Computed values

r²SCAN gives TaCo2 (space group Cmmm, #65) a density of states within about 0.2 eV of the Fermi level of 0.507 states/eV per atom. vdW-DF-cx predicts that Sc2PdAg (space group P4/mmm, #123) (remark: without LO-TO splitting) has a highest zone-center phonon frequency of 249 cm-1. SevenNet-l3i5 (machine-learned potential) gives Li6PO5I (space group F-43m, #216) a formation energy of -2.1 eV/atom. GFN1-xTB (tight binding) predicts that Sn2GeSi9 (space group P3m1, #156) (remark: without LO-TO splitting) has a highest zone-center phonon frequency of 454 cm-1.